{"compound": "ScAgGa", "space_group": "P-6m2", "system": "neutral H interstitial, 36-atom cell, from the pure elements", "method": "PET-OMAD-S (machine-learned potential)", "formation enthalpy [eV]": 0.11}
{"compound": "Ti3Fe4Ga", "space_group": "P4/mmm", "method": "HSE06", "theoretical energy band gap [eV]": 0.00}
{"compound": "Ba2Nb5O9", "space_group": "P4/mmm", "system": "N dopant on an O site (N_O) (site 4 of 4), 1 in 18", "method": "SevenNet-l3i5 (machine-learned potential)", "substitutional energy [eV]": 2.61}
{"compound": "Zr4Bi3", "space_group": "I-43d", "system": "Cd dopant on a Bi site (Cd_Bi), 1 in 12", "method": "PBEsol", "average DOS within approximately ±0.4 eV of the Fermi level [states/eV per atom]": 0.749}
{"compound": "Pb6S2Te3Se", "space_group": "C2", "method": "r2SCAN", "mean atomic volume [Å³/atom]": 31.2}
{"compound": "(010) MnPt2Zn8 surface", "space_group": "Immm", "system": "3.5 Å film", "method": "r2SCAN+rVV10", "remark": "not the ground state", "average DOS within approximately ±0.2 eV of the Fermi level [states/eV per atom]": 0.503, "largest on-site spin moment [Bohr magnetons]": 4.396}
{"compound": "TiV5W2", "space_group": "I4/mmm", "system": "Zr substituting for Ti, 1 in 4", "method": "r2SCAN+SOC", "average DOS within approximately ±0.4 eV of the Fermi level [states/eV per atom]": 1.345}
{"compound": "(110) InGeI3 surface", "space_group": "Cmcm", "system": "12.4 Å film", "method": "r2SCAN", "remark": "doubtful: the cells may differ in a second way, such as a distortion that only some of them made, so their differences needn't come from the stated change", "E_vac − E_CBM [eV]": 3.81}